Calculated properties

crystal; system; functional; result
the second intermediate in the aqueous cleavage of the Si-Sb bond of SiH2(OH)-SbH2 (a cluster model of antimony-doped silicon) by water (helped by NH3); "3 further explicit waters, etchant at 1 mol/L, associative path; at this point: with the bond broken and a new group on the center"; ωB97M-V/SMD//B3LYP-D4; "intrinsic atomic orbital charge on the central Si 1.36 e; intrinsic atomic orbital charge on the leaving Sb -0.55 e"
second transition state for H2O cleaving the Si-Si bond of the Si model cluster Si(SiH₃)(OH)₂-SiH₃ in water; "4 further explicit waters, in pure water, direct path with no adduct; at this point: H transfer"; ωB97M-V/SMD//B3LYP-D4; "intrinsic atomic orbital charge on the central Si 1.54 e; intrinsic atomic orbital charge on the leaving Si -0.11 e"
TS3 (aq.) of HF₂⁻/NH₄⁺ etching of the Si-Ge bond in cluster SiH₂(OH)-GeH₃ modelling SiGe; "3 further explicit waters, etchant at 1 mol/L, its parts already together, associative path; at this point: 3 H transfers"; ωB97M-V/SMD//B3LYP-D4; "intrinsic atomic orbital charge on the central Si 1.41 e; intrinsic atomic orbital charge on the leaving Ge -0.12 e"
third transition state in the aqueous cleavage of the Si-Si bond of Si(OH)3-SiH(SiH3)2 (a cluster model of silicon) by HF; "3 further explicit waters, etchant at 1 mol/L, associative path; at this point: H transfer"; ωB97M-V/SMD//B3LYP-D4; "intrinsic atomic orbital charge on the central Si 2.00 e; intrinsic atomic orbital charge on the leaving Si -0.30 e"
fourth transition state in the aqueous cleavage of the Si-Si bond of SiF3-SiH2SiH3 (a cluster model of silicon) by OH⁻; "3 further explicit waters, etchant at 1 mol/L, associative path; at this point: 2 H transfers"; ωB97M-V/SMD//B3LYP-D4; "intrinsic atomic orbital charge on the central Si 2.10 e; intrinsic atomic orbital charge on the leaving Si -0.36 e"
third transition state in the aqueous cleavage of the Si-Si bond of SiF3-SiH3 (a cluster model of silicon) by water (helped by NH3); "3 further explicit waters, etchant at 1 mol/L, associative path; at this point: 2 H transfers"; ωB97M-V/SMD//B3LYP-D4; "intrinsic atomic orbital charge on the central Si 2.10 e; intrinsic atomic orbital charge on the leaving Si -0.10 e"
third intermediate in the aqueous cleavage of the Si-Si bond of SiF3-SiH(SiH3)2 (a cluster model of silicon) by F⁻; "3 further explicit waters, etchant at 1 mol/L, associative path; at this point: with the bond broken and a new group on the center"; ωB97M-V/SMD//B3LYP-D4; "intrinsic atomic orbital charge on the central Si 2.08 e; intrinsic atomic orbital charge on the leaving Si -0.42 e; Si-O Wiberg bond order (new bond) 0.59"
third transition state in the aqueous cleavage of the Si-H bond of SiH-H on an edge of a ten-atom cage cut from silicon and capped with H, as on a (100) face (a cluster model of silicon) by OH⁻ with N(CH3)4⁺; "3 further explicit waters, etchant at 1 mol/L, its parts already together, associative path; at this point: H transfer"; ωB97M-V/SMD//B3LYP-D4; "intrinsic atomic orbital charge on the central Si 0.75 e; intrinsic atomic orbital charge on the leaving H -0.43 e"